Task: estimate the r2SCAN ΔSCF on r2SCAN+rVV10 geometries result for a surface Ge atom (bonded to 2 Ge, and to 2 O of the adsorbate; 0.6 Å below the adsorbate-free surface's top heavy atom; one of 2 alike) beside reacted O3 (split into O (on Ge) and O2 (on Ge)) on bare Ge(100), with buckled dimers (p(2×2)) (coverage 0.78 per nm²) (remark: a 3p hole stands in for the 3d one; other products may be lower).
Answer: core-level Ge 3d5/2 binding energy (from the vacuum level of the adsorbate-free surface, calibrated to one measured line) 34.60 eV, core-level Ge 3d5/2 binding-energy shift (relative to the substrate's own line) 0.80 eV, initial-state part of the Ge 3d5/2 shift (relative to the substrate's own line) 0.37 eV and final-state (screening) part of the Ge 3d5/2 shift (relative to the substrate's own line) 0.43 eV